LDA predicts that RP Ba4Ti3O10 ((001) film at +2% biaxial strain, space group Fmm2, the ideal Ruddlesden-Popper cell's axes a ≤ b, single domain at 0 K and fixed strain) (remark: the same calculation in r2SCAN+rVV10 missed its lab check; the cell is polar, so this may be a frozen ferroelectric's response) has a minimum eigenvalue of the total (electronic + ionic) dielectric tensor of 28.6, a middle eigenvalue of the static dielectric tensor of 30.9 and a largest principal zero-frequency dielectric constant of 49.4.
LDA predicts that anatase-phase TiO2 in which 1 Bi and 1 Ta replace Ti atoms in a cell of 16 formula units (most stable of the configurations tested, unstressed P1 structure, axes as in ideal anatase with a ≤ b, single-domain constant-strain values at 0 K) (remark: the same calculation in r2SCAN+rVV10 missed its lab check; the cell is polar, so this may be a frozen ferroelectric's response) has a minimum eigenvalue of the total (electronic + ionic) dielectric tensor of 24.7, a middle eigenvalue of the static dielectric tensor of 41.2 and a largest principal zero-frequency dielectric constant of 81.2.
LDA gives anatase-phase TiO2 in which 1 Y and 1 V replace Ti atoms in a cell of 16 formula units (most stable of the configurations tested, unstressed P1 structure, axes as in ideal anatase with a ≤ b, single-domain constant-strain values at 0 K) (remark: the same calculation in r2SCAN+rVV10 missed its lab check; a very soft mode makes the permittivity uncertain along one axis; the cell is polar, so this may be a frozen ferroelectric's response) a minimum eigenvalue of the total (electronic + ionic) dielectric tensor of 26.5, a middle eigenvalue of the static dielectric tensor of 43.0 and a largest principal zero-frequency dielectric constant of 124.
PBEsol gives a (110) superlattice of perovskite BaTiO3 and BaSnO3 (2 and 2 cation planes in turn, stress-free, space group Pma2, pseudocubic axes a ≤ b, single domain at 0 K and fixed strain) (remark: the same calculation in r2SCAN+rVV10 missed its lab check; the cell is polar, so this may be a frozen ferroelectric's response) a minimum eigenvalue of the total (electronic + ionic) dielectric tensor of 22.6, a middle eigenvalue of the static dielectric tensor of 36.3 and a largest principal zero-frequency dielectric constant of 68.4.